Simulation summary

DFT (LDA) run on Ge3N4 (I-43d), bismuth-for-germanium substitution, 8.33% Bi doping (remark: doubtful) finished: total spin moment m_s of the cell = 0.110 μ_B, maximum atom-resolved spin moment = 0.019 μ_B
PET-OMat-S (machine-learned potential) run on β-cristobalite SiO2(110) slab (I-42d), 7.1 Å thick film finished: surface energy σ = 1.90 J m-2; vs experimental value: SiO2 (amorphous): mean surface energy = 0.27 J/m² (surface enthalpy)
DFT-PBE run on SnSiS3 (R3c) (remark: doubtful: it includes the strain energy of another functional's geometry) finished: E_form = -0.38 eV atom⁻¹
DFT-PBEsol run on hexagonal close-packed La(0001) slab, 6.0 Å thick film finished: electron work function = 3.39 eV; vs experimental value: La (α, hexagonal, P63/mmc): work function = 3.5 eV
DFT-PBEsol run on InGa2P2As (Cm), neutral As vacancy, 36-atom cell, from the pure elements finished: E_form = 3.09 eV
HSE06@PBE run on GeSiS2O2 (C2) finished: calculated band gap = 3.90 eV
DFT-PBEsol run on Cu2InAlO4 (P-3m1) finished: wavenumber of the lowest-lying optical phonon at the Brillouin zone centre (negative if imaginary) = 44.26 cm⁻¹, direction-averaged optical dielectric constant = 5.546
DFT-PBE run on hcp Mg, neutral hydrogen interstitial, 36-atom cell, μ_i = μ_i(pure element) finished: E_form = 0.11 eV
DFT (LDA) run on InBr (Cmcm), free-standing 2D crystal, 3 monolayers finished: average electron effective mass = 0.18 m_0
DFT-PBEsol run on ZrTiSi2 (Pmn21) finished: length of lattice vector a = 3.698 Å, lattice parameter b = 6.694 Å, unit cell dimension c = 5.138 Å, volumetric mass density = 5.098 g/cm3, mean nearest-neighbour (NN) spacing = 2.524 Å, minimum atomic pair distance r_min = 2.425 Å
SevenNet-l3i5 (machine-learned potential) run on Pt (I4/mmm), neutral carbon interstitial, biaxially strained by -1% in the (001) plane, supercell of 27 atoms, pure-element chemical potentials finished: E_form = 2.68 eV
DFT-PBEsol run on Fe3Sn(0001) slab (P63/mmc), 8.5 Å thick film finished: magnetic moment per atom = 1.74 μB per atom
DFT-PBEsol run on ReGe2 (C2/m) finished: volume per atom = 15.8 Å³ per atom
DFT-PBEsol run on ScAlN2(11-20) slab (P3m1), 8.3 Å thick film finished: mean nearest-neighbour (NN) spacing = 1.902 Å, distance between the top and bottom atomic planes of the slab = 6.895 Å, minimum atomic pair distance r_min = 1.811 Å
PET-OMAD-S (machine-learned potential) run on Sc2S2Se(100) slab (I-4m2), 9.4 Å thick film finished: surface energy σ = 0.74 J m-2
DFT-PBE run on BaTaS3 (P63/mmc) finished: DOS within ~0.2 eV of E_F = 0.263 states/eV per atom